DFT results

Q: What does r2SCAN+rVV10 give for Ag3Cd [I4/mmm]?
A: The elongation of the Wulff polyhedron is 1, the ECS flatness is 1.01, the percentage area of the main crystallographic form in the equilibrium habit is 44 %, the average surface energy γ_avg of the Wulff particle is 1.20 J/m2, the formation energy of a 5-nanometer particle is 0.106 eV/atom and the Wulff crystal sphericity is 0.96.

Q: What does r2SCAN+rVV10 give for Sr3PtBi2 [Pnma, orthorhombic]?
A: The elongation of the Wulff polyhedron is 1.05, the ECS flatness is 1.18, the percentage area of the main crystallographic form in the equilibrium habit is 41 %, the average surface energy γ_avg of the Wulff particle is 0.665 J/m2, the formation energy of a 5-nanometer particle is -0.840 eV/atom and the Wulff crystal sphericity is 0.92.

Q: What does r2SCAN+rVV10 give for BaSr(O2)2 [Cmmm]?
A: The elongation of the Wulff polyhedron is 1.05, the ECS flatness is 1.364, the percentage area of the main crystallographic form in the equilibrium habit is 41 %, the average surface energy γ_avg of the Wulff particle is 0.56 J/m2, the formation energy of a 5-nanometer particle is -2.051 eV/atom and the Wulff crystal sphericity is 0.80.

Task: estimate the r2SCAN meta-GGA result for TaW7 [P4/mmm].
Answer: elongation of the Wulff polyhedron 1.01, ECS flatness 1, average surface energy γ_avg of the Wulff particle 3.62 J/m2, formation energy of a 5-nanometer particle 0.400 eV/atom and Wulff crystal sphericity 0.96